DFT results

RbCdScCl6 (P-31c) | r2SCAN+rVV10 shifted to the HSE06 gap | index of refraction at 589 nm for light polarized perpendicular to the c-axis 1.73 | index of refraction for c-polarized light (589 nm) 1.71
SrCuScS3 (C2/m) | r2SCAN shifted to the HSE06 gap | principal refractive index at 589 nm (axis inclined 38° to c) 2.75 | refractive index n along [010] at λ = 589 nm 2.84 | real part of the refractive index at 589 nm with the electric field 25° off the a axis 2.86
CsUVCl6 (P312) | r2SCAN+U+rVV10 shifted to the HSE06 gap | index of refraction at 589 nm for light polarized perpendicular to the c-axis 1.71 | index of refraction for c-polarized light (589 nm) 1.67
Rb4La3CeS8 (R-3m) | r2SCAN+rVV10 shifted to the HSE06 gap | index of refraction at 589 nm for light polarized perpendicular to the c-axis 2.05 | index of refraction for c-polarized light (589 nm) 1.96
Ba5P4 (Cmce) | r2SCAN+rVV10 shifted to the HSE06 gap | refractive index at 589 nm for light polarized along a 3.79 | refractive index n along [010] at λ = 589 nm 3.64 | index of refraction for c-polarized light (589 nm) 3.89
AgBi3O6 (P2/m) | r2SCAN shifted to the HSE06 gap | refractive index at 589 nm for light polarized along a 2.27 | refractive index n for 589 nm light polarised normal to (001) 2.69 | refractive index n along [010] at λ = 589 nm 2.93
KLiBiF6 (P-31c) | r2SCAN shifted to the HSE06 gap | index of refraction at 589 nm for light polarized perpendicular to the c-axis 1.57 | index of refraction for c-polarized light (589 nm) 1.53
Cs3K2P4 (C2/m) | r2SCAN+rVV10 shifted to the HSE06 gap | refractive index at 589 nm in a direction 4° from the b axis 2.28 | principal refractive index at 589 nm (axis inclined 46° to c) 2.34 | real part of the refractive index at 589 nm with the electric field 22° off the a axis 2.73
Sm6IrO12 (R-3) | r2SCAN shifted to the HSE06 gap | index of refraction at 589 nm for light polarized perpendicular to the c-axis 2.53 | index of refraction for c-polarized light (589 nm) 2.55
MgCd2Se3 (Imm2) | r2SCAN+rVV10 shifted to the HSE06 gap | refractive index at 589 nm for light polarized along a 2.58 | refractive index n along [010] at λ = 589 nm 2.55 | index of refraction for c-polarized light (589 nm) 2.54
Na2Pb3PuS6 (C2/m) | r2SCAN+rVV10 shifted to the HSE06 gap | refractive index at 589 nm for light polarized along a 2.87 | refractive index n for 589 nm light polarised normal to (001) 3.08 | refractive index n along [010] at λ = 589 nm 3.07
Ag3WCl8 (C222) | r2SCAN+U+rVV10 shifted to the HSE06 gap | refractive index at 589 nm for light polarized along a 2.29 | refractive index n along [010] at λ = 589 nm 2.32 | index of refraction for c-polarized light (589 nm) 2.38
wurtzite CoO (P63mc) | r2SCAN+U shifted to the HSE06 gap | index of refraction at 589 nm for light polarized perpendicular to the c-axis 2.10 | index of refraction for c-polarized light (589 nm) 2.08; vs observed: CoO (B1, Fm-3m): refractive index = 2.33 (at 589 nm); CoO (Fm-3m): refractive index = 2.3 (at 589 nm)
C12H12N2O4 (Cc) | r2SCAN+rVV10 shifted to the HSE06 gap | refractive index at 589 nm for light polarized along a 1.62 | refractive index n for 589 nm light polarised normal to (001) 1.80 | refractive index n along [010] at λ = 589 nm 1.95
NaRhCl4 (C2/c) | r2SCAN+rVV10 shifted to the HSE06 gap | RI at 589 nm (almost normal to the bc plane) 1.99 | refractive index n along [010] at λ = 589 nm 2.05 | principal refractive index at 589 nm (axis inclined 5° to c) 2.13
KAuPSeS2 (C2/m) | r2SCAN+rVV10 shifted to the HSE06 gap | principal refractive index at 589 nm (axis inclined 23° to c) 2.54 | refractive index n along [010] at λ = 589 nm 2.63 | real part of the refractive index at 589 nm with the electric field 48° off the a axis 2.64
C26H30N12O8 (P-1) | r2SCAN+rVV10 shifted to the HSE06 gap | refractive index at 589 nm in a direction 38° from the b axis 1.49 | principal refractive index at 589 nm (axis inclined 37° to c) 1.85 | real part of the refractive index at 589 nm with the electric field 47° off the a axis 1.91
PdSnSe4 (C2/m) | r2SCAN+rVV10 shifted to the HSE06 gap | real part of the refractive index at 589 nm with the electric field 5° off the a axis 3.56 | refractive index n along [010] at λ = 589 nm 4.32 | n (λ = 589 nm, E nearly ⊥ ab) 4.31
Ca2LaSbO6 (P21/c) | r2SCAN shifted to the HSE06 gap | n (λ = 589 nm, E nearly ⊥ ab) 1.89 | real part of the refractive index at 589 nm with the electric field 4° off the a axis 1.92 | refractive index n along [010] at λ = 589 nm 1.93
Ba2Ni2ClF7 (P21/m) | r2SCAN+U shifted to the HSE06 gap | n(589 nm) for E ⊥ bc 1.61 | refractive index n along [010] at λ = 589 nm 1.62 | index of refraction for c-polarized light (589 nm) 1.66
C7H6BrNO (P212121) | r2SCAN+rVV10 shifted to the HSE06 gap | refractive index at 589 nm for light polarized along a 1.80 | refractive index n along [010] at λ = 589 nm 2.10 | index of refraction for c-polarized light (589 nm) 1.96
LiAgI2 (P3m1) | r2SCAN+rVV10 shifted to the HSE06 gap | index of refraction at 589 nm for light polarized perpendicular to the c-axis 2.03 | index of refraction for c-polarized light (589 nm) 2.04
HgCd2Te2Se (Cmc21) | r2SCAN+rVV10 shifted to the HSE06 gap | refractive index at 589 nm for light polarized along a 3.04 | refractive index n along [010] at λ = 589 nm 2.99 | index of refraction for c-polarized light (589 nm) 3.01
K2BiInS4 (P2/m) | r2SCAN shifted to the HSE06 gap + spin-orbit coupling | n (λ = 589 nm, E nearly ⊥ ab) 2.63 | refractive index n along [010] at λ = 589 nm 2.96 | real part of the refractive index at 589 nm with the electric field 3° off the a axis 2.97
C6H2Cl4 (P21/c) | r2SCAN+rVV10 shifted to the HSE06 gap | real part of the refractive index at 589 nm with the electric field 21° off the a axis 1.59 | refractive index n along [010] at λ = 589 nm 2.04 | principal refractive index at 589 nm (axis inclined 34° to c) 2.06
Li8FeO6 (P-1) | r2SCAN+U shifted to the HSE06 gap | refractive index at 589 nm in a direction 61° from the b axis 1.92 | principal refractive index at 589 nm (axis inclined 23° to c) 2.31 | real part of the refractive index at 589 nm with the electric field 36° off the a axis 2.36
FrGdMnSe3 (Cmcm) | r2SCAN+rVV10 shifted to the HSE06 gap | refractive index at 589 nm for light polarized along a 2.46 | refractive index n along [010] at λ = 589 nm 2.27 | index of refraction for c-polarized light (589 nm) 2.50
CaSn2P2 (P63/mmc) | r2SCAN+rVV10 shifted to the HSE06 gap | index of refraction at 589 nm for light polarized perpendicular to the c-axis 3.94 | index of refraction for c-polarized light (589 nm) 3.57
Rb4LiI5 (R-3m) | r2SCAN+rVV10 shifted to the HSE06 gap | index of refraction at 589 nm for light polarized perpendicular to the c-axis 1.79 | index of refraction for c-polarized light (589 nm) 1.80
AgC3O5N5 (P21/c) | r2SCAN shifted to the HSE06 gap | refractive index n along [010] at λ = 589 nm 1.91 | n(589 nm) for E ⊥ bc 1.97 | index of refraction for c-polarized light (589 nm) 2.22
In2Ti6Si2O(PO4)12 (R-3) | r2SCAN shifted to the HSE06 gap | index of refraction at 589 nm for light polarized perpendicular to the c-axis 1.78 | index of refraction for c-polarized light (589 nm) 1.77
RbBiGeS4 (P21/c) | r2SCAN+rVV10 shifted to the HSE06 gap | n (λ = 589 nm, E nearly ⊥ ab) 2.56 | refractive index n along [010] at λ = 589 nm 2.73 | real part of the refractive index at 589 nm with the electric field 8° off the a axis 2.77